r²SCAN+rVV10 run on Pb(111)/SiO2(0001) (quartz structure) stack finished: separation between the metal and substrate slabs = 3.53 Å
r²SCAN+rVV10 run on Ni(111)/AlF3(01−12) (rhombohedral trifluoride structure) stack finished: separation between the metal and substrate slabs = 2.06 Å
r²SCAN+rVV10 run on In(101)/TiO2(101) (anatase structure) stack finished: separation between the metal and substrate slabs = 2.49 Å
r²SCAN+rVV10 run on Rh(111) on LaScO3(001) (orthorhombic perovskite structure) finished: separation between the metal and substrate slabs = 1.77 Å
r²SCAN+rVV10 run on W(110)/Y2SiO5(001) (X2 oxyorthosilicate structure) stack finished: separation between the metal and substrate slabs = 2.31 Å
r²SCAN+rVV10 run on W(110)/Al2SiO5(101) (andalusite structure) stack finished: separation between the metal and substrate slabs = 1.81 Å
r²SCAN+rVV10 run on Rh(111)/Ga2O3(11−20) (corundum structure) stack finished: separation between the metal and substrate slabs = 1.84 Å
r²SCAN+rVV10 run on Ru(0001) on ZrO2(100) (polar orthorhombic hafnia structure) finished: separation between the metal and substrate slabs = 1.68 Å
r²SCAN+rVV10 run on Ni(111)/CaO(110) (rock salt structure) stack finished: separation between the metal and substrate slabs = 2.28 Å
r²SCAN+rVV10 run on Pt(111)/Al2O3(0001) (corundum structure) stack finished: separation between the metal and substrate slabs = 2.32 Å
r²SCAN+rVV10 run on Pb(111)/TiO2(101) (anatase structure) stack finished: separation between the metal and substrate slabs = 2.63 Å
r²SCAN+rVV10 run on TiN(001)/LaAlO3(10−10) (rhombohedral perovskite structure) stack finished: separation between the metal and substrate slabs = 2.01 Å
r²SCAN+rVV10 run on Tl(0001)/SrMoO4(001) (scheelite structure) stack finished: separation between the metal and substrate slabs = 2.80 Å
r²SCAN+rVV10 run on Rh(111) on KCl(001) (rock salt structure) finished: separation between the metal and substrate slabs = 2.65 Å
r²SCAN+rVV10 run on Ca(001)/NaCl(110) (rock salt structure) stack finished: separation between the metal and substrate slabs = 2.93 Å
r²SCAN+rVV10 run on Cu(111)/Sb2O3(100) (valentinite structure) stack finished: separation between the metal and substrate slabs = 2.32 Å